Q: What does HSE06 give for the point defect Rh_i in β-Si3N4 [P6_3/m] (charge +2, spin 1/2, about Ci symmetry, nucleus: Rh with 6 N at 2.29 to 2.49 Å, part of the defect and with the most spin) (remark: transition-metal guests' couplings missed their lab check; the orbital term is left out, and may be large)?
A: The isotropic ¹⁰³Rh hyperfine coupling a is 45.8 MHz and the anisotropic ¹⁰³Rh hyperfine constant b (A∥ = a + 2b) is -20.5 MHz.

Task: estimate the HSE06 result for the point defect Rh_Zr in monoclinic ZrO2 (charge -2, spin 1/2, about C1 symmetry, nucleus: Rh with 5 O at 2.02 to 2.19 Å, part of the defect and with the most spin) (remark: transition-metal guests' couplings missed their lab check; this charge is never the stable one; the orbital term is left out, and may be large).
Answer: isotropic ¹⁰³Rh hyperfine coupling a 44.8 MHz and anisotropic ¹⁰³Rh hyperfine constant b (A∥ = a + 2b) -23.4 MHz